Calculated properties

We ran r²SCAN+rVV10 on the (10-11) surface of PtAg [R-3m] (9.6 Å film) and found that its work function is 4.79 eV.

We ran r2SCAN on the neutral Ge vacancy (site 2 of 4) in Ge$_{4}$SiSn$_{7}$ [P3m1, no. 156] (36-atom simulation cell) and found that its density of states within about 0.4 eV of the Fermi level is 0.217 states/eV per atom.

We ran HSE06 on the Ir$_{3}$Si(101) surface [I4/mcm, no. 140] (4.4 Å thick film) and found that its density of states within about 0.2 eV of the Fermi level is 0.608 states/eV per atom.

We ran HSE06 on a (110) thin film of ordered W$_{0.5}$Mo$_{0.5}$Pt$_{2}$ (t ≈ 8 Å, outermost Mo atoms replaced with Fe) and found that its net moment is 0.31 μB per atom.

We ran r2SCAN on P substituting for S (next to 2 Th) in Cs$_{2}$H$_{2}$S$_{4}$Th [P-1, no. 2] (on 1 of 16 sublattice sites) and found that its net spin moment of the cell is 1 μB.

When Ga$_{2}$NiRh$_{3}$ [P4/mmm, no. 123] is calculated with rev-vdW-DF2, the density of states within about 0.4 eV of the Fermi level is 0.814 states/eV per atom, the spin polarisation near the Fermi level is -37.94 % and the largest spin moment on one atom is 0.793 μB.

We ran r2SCAN on a neutral Ag vacancy (site 1 of 2) in AgH2SO5 [P-1] (36-atom cell) and found that its net spin moment of the cell is 1 μB and its largest spin moment on one atom is 0.463 μB.

When the CuGdOSe(100) surface [P4/nmm, no. 129] (7.8 Å thick film) is calculated with HISS, the electron affinity is 2.17 eV.

When the AgAu$_{4}$Ga$_{2}$La(11-20) surface [R-3m, no. 166] (8.9 Å thick film) is calculated with HSE06 (remark: doubtful: it includes the strain energy of another functional's geometry), the surface energy is 0.85 J/m².

We ran r2SCAN on a neutral Mn-on-Zn antisite defect in MnO$_{5}$SiZn [P-1, no. 2] (32-atom simulation cell) (remark: not the ground state) and found that its mean outward shift of the defect site's first shell of neighbours is 0.034 Å and its largest shift of a host atom is 0.147 Å.

We ran r²SCAN+D3(BJ) on Ta2CrS6 [C2/m] and found that its net moment is 0.28 μB per atom.

When Ir substituting for Al in B2 AlCo (on 1 of 16 sublattice sites) is calculated with PBEsol+DMFT, the largest lasting moment of a d shell in the paramagnet is 0.255 μB and the largest instantaneous moment of a d shell is 1.357 μB.

When the neutral Ga vacancy in Ga$_{6}$LaY$_{2}$ [P-31m, no. 162] (27-atom simulation cell, with respect to the elemental phases) is calculated with HSE06 (remark: doubtful: it includes the strain energy of another functional's geometry), the defect formation energy is 2.14 eV.

When MoNbSi$_{2}$Ti$_{4}$ [Pm, no. 6] is calculated with r2SCAN, the energy of formation is -0.47 eV per atom.

When KMnTe$_{2}$ [I-4m2, no. 119] is calculated with TM, the net moment is 1.00 μB per atom.

We ran HISS on the Cd$_{4}$MnS$_{4}$Se(100) surface [I-4, no. 82] (9.2 Å thick film) and found that its largest spin moment on one atom is 4.467 μB.